Computed values

FeI3 (iron triiodide) (#193) by r2SCAN+rVV10 -> maximum magnetic moment on an individual atom 3.78 Bohr magnetons, magnetisation μ_0M 0.00 T, ferromagnetic stabilization energy relative to the lowest competing magnetic order -41 meV per magnetic atom
LiCo2RhO6 (R3) by DFT (r2SCAN) -> formation energy per atom -1.25 eV per atom